Formula  Symmetry  System  Functional  Remark  Result
the gas-phase reaction Co(MeCp)(chd) → Co(chd) + MeCp  -  chd: 1,3-cyclohexadiene  a collision-limit estimate on r2SCAN-D4//PBE0-D3(BJ)  not checked against measurements; a ground state's spin is unsure  log10 of the upper limit to the high-pressure-limit rate constant (s⁻¹) at 200 °C -26.4; log10 of the upper limit to the high-pressure-limit rate constant (s⁻¹) at 300 °C -18.0; log10 of the upper limit to the high-pressure-limit rate constant (s⁻¹) at 400 °C -12.2
SiOCH model surface of methylated a-SiO2 (2.8 Si-CH3/nm², 1.4 OH/nm²)  -  tricarbonyl(trimethylenemethane)ruthenium adsorbed on a full inhibitor layer of pivalic acid (bound by tBuCOOH + OH* → C5H9O2* + H2O; 0.7 per nm²), supercell area of 1.45 nm²  r2SCAN+rVV10  one patch of a glass that a learned potential made; the slab may have a lower form  closest approach of the molecule's H to any surface Si atom 2.95 Å; vertical position of the precursor's Ru atom relative to the topmost non-hydrogen atom of the unperturbed layer, positive above 0.1 Å; net charge of the adsorbed molecule by Bader charge analysis -0.01 e
a-HfOF2  -  reaction Hf* + 4 F* + Hhfac(g) → Hf vacancy + HfF3(hfac)(g) + HF(g) at a top Hf atom (originally bonded to 6 F), cell area 1.39 nm²  r2SCAN+rVV10  this method missed its lab check on which materials etch; one site of one small amorphous model  energy of the overall reaction per atom removed 2.82 eV
an adlayer of NO on Si-terminated ZrSi2(021) (axes c < a < b)  -  0.92 nm² cell  rev-vdW-DF2  the surface itself rearranges; at best metastable in rev-vdW-DF2  eΦ at an adsorbate coverage of 2.2 per nm² 4.81 eV; mean Bader partial charge summed over each adsorbate, at 2.2 adsorbates per square nanometer -2.17 e; eΦ at an adsorbate coverage of 7.6 per nm² 5.62 eV; mean Bader partial charge summed over each adsorbate, at 7.6 adsorbates per square nanometer -2.11 e; eΦ at an adsorbate coverage of 10.9 per nm² 5.45 eV; mean Bader partial charge summed over each adsorbate, at 10.9 adsorbates per square nanometer -1.91 e
Hf0.5Zr0.5O2 (polar orthorhombic, Pca2_1) co-doped with Al on 12.5% and Ti on 6.25% of cation sites, with charge-compensating vacancies on 3.12% of the O sublattice  -  no applied stress, one SQS realization with cell contents Hf13Zr13Al4Ti2O62  HSE  the polar phase is strongly distorted; a more distorted form of the stress-free polar phase is lower  mean static relative permittivity at constant strain 24.3; static dielectric constant along the long a axis at fixed strain 20.8; b-axis static k value at fixed strain 23.9; low-frequency dielectric constant along [001], the polar axis, at constant strain 28.1
orthorhombic Mo2NiB2  -  structure optimized with r2SCAN, axes chosen so that c > b > a  r2SCAN + Boltzmann transport with a constant mean free path  this method missed its lab check; the bands' parts of the mean Hall coefficient nearly cancel, so unequal scattering could change even its sign  Hall carrier density at 295 K from the absolute value of the average Hall coefficient 8.40 ×10²² cm⁻³; μ_Hall/ℓ (T = 295 K, MFP ℓ in nm) 0.436 cm²/(V s)
InGaZnO4 (amorphous, low density, 4.75 g/cm³)  -  In atom (with a share of the trapped electrons; neighbours O at 2.15, 2.17, 2.19 and 2.58 Å; nearest metal Ga at 2.65 Å; 1.97 Å from the defect) at an O vacancy holding one H (charge -1; as H on metal; the missing O was bonded to 2 In and 1 Ga; nearest metals Ga at 1.9 Å, In at 2.0 Å, In at 2.2 Å, Zn at 3.3 Å and Zn at 3.4 Å)  HSE06 on r2SCAN geometries  such values missed their lab check, which had only other elements; a learned potential made the glass; the structure isn't a minimum in HSE06; metals trap two of the electrons, and in HSE06 such forms are almost never as stable as charge +1; the sign means little, as η is near 1  C_Q(¹¹⁵In) -259 MHz; electric field gradient asymmetry parameter 0.93
O replacing B next to a vacant N site in a free-standing h-BN monolayer  -  -  r2SCAN+rVV10  the electrons may not be bound; the conduction band edge is a weakly bound state; an unsure charge correction; such values missed their lab check  (-2/-1) CTL below the CBM -0.85 eV
amorphous Ga-Zn oxide (Ga:Zn = 1:5)  -  O atom (bonded to 1 Ga and 3 Zn; 3.15 Å from the defect) at interstitial H (charge +1; as a hydroxyl; nearest metals Zn at 2.4 Å, Zn at 2.4 Å, Zn at 2.6 Å, Zn at 2.8 Å and Zn at 2.8 Å)  r²SCAN  such values missed their lab check; a learned potential made the glass; includes a lasting rearrangement of the glass  oxygen-17 quadrupolar coupling C_Q 2.03 MHz; electric field gradient asymmetry parameter 0.29
free-standing monolayer 1H-MoS2 at 2% biaxial tension with two S vacancies, one in each face and as close as possible, plus one adsorbed W atom  -  -  rev-vdW-DF2 on r2SCAN+rVV10 geometries  the same calculation in r2SCAN+rVV10 missed its lab check  E_ads at the most favorable site, referenced to the isolated atom, positive for binding 6.25 eV; E_TS (through-sheet penetration, free atom = 0) -4.16 eV; ΔE at the most stable site, relative to an adatom on the defect-free sheet -1.61 eV; energy at the top of the pass-through path measured from the adatom state on the pristine monolayer 0.48 eV
beta-ZrF4 (-111)  -  reaction Zr(CH3)2* + F* + CH4(g) → Zr(CH3)3* + HF(g) at a top Zr atom (originally bonded to 6 F), cell area 1.80 nm²  ωB97M-V//r2SCAN+rVV10  not checked against measurements  reaction energy of the ligand's uptake 2.69 eV
H_i in a-In-Ga-Zn-O (In:Ga:Zn = 1:1:4)  -  site-averaged  HISS  a learned potential made the glass; not checked against measurements  lowest single-hop barrier for proton transfer to another O, charge +1 0.69 eV
short-circuited NiSi2(111)/Al0.75Sc0.25N(0001)/NiSi2(111) capacitor with a wurtzite film and Si-terminated electrodes  -  8 cation planes thick, ordered alloy with zigzag chains of the rarer cation, fluorite-type NiSi2 strained to fit the film, abrupt single-domain model  PBEsol on r2SCAN+rVV10 geometries  the same calculation in r2SCAN+rVV10 missed its lab check; includes any change in the interface's bonding  ΔΦ_B for electrons (P away from electrode − P toward electrode) 0.10 eV
antipolar orthorhombic (Pbca) HfO2  -  clamped to the polar phase's (101) plane at -2% biaxial strain, in its own lowest orientation  GGA-PBEsol  not checked against measurements  energy relative to the polar orthorhombic Pca2_1 film -25.6 meV per formula unit
Sr-site-substituted SrTiO3 in the perovskite structure (4 Ca per 8 f.u.)  -  one quasi-random cell, (001) film at +1% biaxial strain, space group Pm, pseudocubic axes a ≤ b, single domain at 0 K and fixed strain  DFT-LDA  the same calculation in r2SCAN+rVV10 missed its lab check; the perovskite cell's tilts and polarity may come from its cation order; for one orientation of the dopants; the cell is polar, so this may be a frozen ferroelectric's response; omits the quantum motion that keeps real SrTiO3 non-polar  lowest principal static dielectric constant 38.1; intermediate principal component of the diagonalized static dielectric tensor 83.4; largest principal static dielectric constant 172
amorphous indium zinc oxide (In:Zn = 1:2) with self-trapped holes forming a peroxide defect of charge +2  -  within a few angstroms of a valence-band-edge oxygen atom, originally with zinc neighbors at 1.93, 1.97, 2.00 and 2.03 Å  HSE  a learned potential made the glass; not checked against measurements, and a related check on crystals missed; one site in one model  (0/+2) CTL below the CBM 1.66 eV; (0/+2) CTL above the VBM 0.57 eV
aqueous-phase reaction of F⁻ with Si(OH)3-SiH3 (Si cluster model) that breaks the Si-Si bond  -  explicit solvation by 4 further H2O, 1 mol dm⁻³ etchant, by an associative mechanism  ωB97M-V/SMD//B3LYP-D4  this method missed its lab check  electronic part (gas phase) of the Gibbs activation barrier at 25 °C -117.3 kJ mol⁻¹; contribution of implicit solvation to the free energy of activation at 25 °C 93.5 kJ mol⁻¹; ZPE correction to the activation free energy at 25 °C 9.3 kJ mol⁻¹; thermal enthalpy contribution to the Gibbs free energy of activation at 25 °C -2.2 kJ mol⁻¹; entropic contribution (−TΔS‡) to the Gibbs free energy of activation at 25 °C 57.7 kJ mol⁻¹
amorphous In-Ga-Zn-O (In:Ga:Zn = 1:2:1)  -  O atom (neighbours Ga at 1.81 Å (which has 3 O), In at 2.09 Å (6 O), In at 2.09 Å (5 O); 2.91 Å from the defect) at an O vacancy (charge +1; the missing O was bonded to 1 In, 1 Ga and 1 Zn; nearest metals Ga at 1.9 Å, In at 2.1 Å, Zn at 2.1 Å, Zn at 3.4 Å and Ga at 3.5 Å)  r²SCAN  not checked against measurements; a learned potential made the glass; this form is never the stable one in HSE06  contact hyperfine parameter for O-17 -29.8 MHz; ¹⁷O hyperfine principal value (smallest in magnitude) -22.3 MHz; intermediate-magnitude principal value of the ¹⁷O hyperfine tensor -22.5 MHz; ¹⁷O hyperfine coupling A_zz (largest-magnitude principal value) -44.7 MHz
gas-phase reaction GeMe3(acac) → GeMe2(acac) + Me  -  acac: acetylacetonato  PBE0-D3(BJ)  -  Ge-C internuclear distance to the outgoing ligand in the undissociated reactant 1.949 Å; sum of Wiberg-Mayer bond orders to the leaving ligand 0.88; k_rel (relaxed force constant) of the bond undergoing dissociation 255 N/m; Bader fragment charge of the leaving ligand before dissociation -0.40 e; vertical electronic dissociation energy (unrelaxed fragments) 377 kJ mol⁻¹
interface between Si4O5N2 and Si(001)  -  Si dangling bond (backed by three Si, a model of the Pb1 centre) near the interface, 1.0 Å into the Si from interface 2, total charge 0, reaction: Si-H + HF → Si-F + H2  r2SCAN+rVV10  one path at one site in one model; not checked against measurements  energy barrier from the initial state to the transition state 1.33 eV; barrier height for the reverse reaction 1.82 eV; ΔE = E_final − E_initial -0.50 eV
amorphous In-Ga-Zn-O (In:Ga:Zn = 1:3:6)  -  O atom (bonded to 1 In, 1 Ga and 2 Zn; to 1 Ga and 2 Zn without the defect; 3.04 Å from the defect) at an O vacancy (charge 0; the missing O was bonded to 1 In and 2 Zn; nearest metals Zn at 1.6 Å, Zn at 1.7 Å, In at 1.9 Å, Zn at 3.0 Å and Zn at 3.0 Å)  HSE06 on r2SCAN geometries  such values missed their lab check; a learned potential made the glass  oxygen-17 quadrupolar coupling C_Q -2.49 MHz
amorphous In-Ga-Zn-O (In:Ga:Zn = 2:3:1)  -  Ga atom (neighbours O at 1.82, 1.84, 1.88 and 1.88 Å; nearest metal Zn at 3.01 Å; 2.92 Å from the defect) at interstitial H (charge 0; as H on metal; nearest metals Zn at 1.8 Å, Ga at 2.6 Å, Ga at 2.7 Å, Ga at 2.9 Å and Zn at 3.1 Å)  HSE06 on r2SCAN geometries  a learned potential made the glass; this method's Ga and In couplings were 30 to 70% too small in two measured radicals; the isotropic part lacks core polarization; this form is never the stable one in HSE06  isotropic average Tr(A)/3 of the ⁶⁹Ga hyperfine tensor -22.5 MHz; smallest-magnitude principal value of the ⁶⁹Ga hyperfine tensor -22.0 MHz; intermediate-magnitude principal value of the ⁶⁹Ga hyperfine tensor -22.3 MHz; largest-magnitude ⁶⁹Ga A-tensor principal component -23.0 MHz
wurtzite GaN  P63mc  W on Ga's site, net spin 1 μB at charge +2 and 2 μB at charge +1  HSE  -  (+1/+2) CTL above the VBM 1.91 eV; (+1/+2) CTL below the CBM 1.30 eV
β-Si3N4  -  Au_Si, charge +1, spin 1, about C1 symmetry, nucleus: Au with 4 N at 1.94 to 2.14 Å, part of the defect, 1.94 Å from the atom with the most spin  DD-PBE0 on HSE06 geometries  -  atomic spin population (Voronoi partitioning) 0.331 electrons
anatase polymorph of TiO2 with 2 O-site vacancies and substitution of 4 Ti by Al per 12 formula units  -  lowest-energy arrangement identified, zero stress, space group C2/c, ideal anatase cell setting with a ≤ b  PBEsol on r2SCAN+rVV10 geometries  this method missed its lab check  ε_∞,aa 4.79; ε^∞_bb 4.68; ε_∞ (E ∥ c) 4.99
gaseous silicon dichloride (SiCl2)  -  Cl atom (bonded to Si; one of 2 alike), isolated molecule  r2SCAN ΔSCF on r2SCAN+rVV10 geometries  -  Cl 2p3/2 core-electron binding energy (CEBE) relative to vacuum after calibration to a single measured line 206.13 eV; Cl 2p3/2 BE shift (reference: Cl attached to H in HCl vapor) -1.26 eV; initial-state contribution to the chlorine 2p3/2 chemical shift from chlorine bonded to hydrogen in HCl vapour 0.06 eV; final-state effect on the Cl 2p3/2 core-electron binding energy shift from Cl bonded to H in gaseous HCl -1.32 eV
acetic acid-induced Mo–O scission in MoO2(OH)-OMoO2OH (a cluster mimicking MoO3) in aqueous medium  -  pathway with the entering group first bound to the metal, at 1 M etchant with 3 more explicit waters  ωB97M-V/SMD//B3LYP-D4  this method missed its lab check; includes the metal's uptake of water; the metal may hold too few waters; forms with a further bridge, which can be much lower, were left out  electronic energy of the third intermediate relative to the separated reactants (with the bond whole and a new group other than water on the metal) -53.3 kJ/mol; ΔE_el(separated reactants → TS4, Mo–O scission) -38.8 kJ mol⁻¹; product complex (PC) electronic energy relative to infinitely separated reactants -15.0 kJ mol⁻¹
gaseous Mn(hfac)2  -  hfac: hexafluoroacetylacetonato  ωB97M(2)//PBE0-D3(BJ)  -  energy of the quartet relative to the sextet 66.7 kJ/mol
gas-phase dissociative ionization e⁻ + MeSH → CH2SH⁺ + H + 2 e⁻  -  parent molecule: methanethiol  r2SCAN-D4//ωB97X-D3(BJ)  not checked against measurements  thermodynamic threshold energy at 0 K 11.53 eV
tetragonal WSi2  I4/mmm  C atoms dispersed at random in the lattice interstices, defect-to-lattice-site ratio 5.8:100  GGA-PBEsol  the interstitials may not be on their most stable site  typical C–C nearest-neighbor distance 3.38 Å; typical nearest-neighbor distance from C to W 2.05 Å; typical nearest-neighbor distance from C to Si 1.85 Å; typical W–W nearest-neighbor distance 3.16 Å; typical nearest-neighbor distance from W to Si 2.55 Å; typical Si–Si nearest-neighbor distance 2.57 Å
c-Si  -  C_Si-Cl_i associate, charge state -1, Cs symmetry, close to C3v  HSE06 at r2SCAN's lattice  -  average C–Si bond length (3 bonds of the defect C, 64-site supercell, single k-point) 1.903 Å; d(Cl–Si) at the defect (64-atom host supercell, 1 k-point) 2.041 Å
hcp Ru  P63/mmc  -  PBEsol + Boltzmann transport with electron-phonon scattering  the same calculation in r2SCAN missed its lab check on Hall coefficients for a constant mean free path  ordinary low-field Hall coefficient R_H for B ∥ a at 295 K (negative for electrons) 1.76 ×10⁻¹⁰ m³/C; ordinary weak-field Hall coefficient at 295 K with the field along the c axis (negative for electron-like carriers) 1.80 ×10⁻¹⁰ m³/C; 295 K ordinary Hall coeff. (low field, avg. over directions, − for electrons, + for holes) 1.77 ×10⁻¹⁰ m³/C; μ_Hall (295 K, e-ph scattering only, from direction-averaged quantities) 30 cm²/(V s)